Simulation summary

With B1WC, we obtain for GaCd₂LiSe₂S₂ (space group Fmm2, orthorhombic) (remark: doubtful: it includes the strain energy of another functional's geometry) a LiCd₂GaS₄–LiCd₂GaSe₄ mixing energy (I4̄2m endmembers as reference) of 5.264 meV per atom.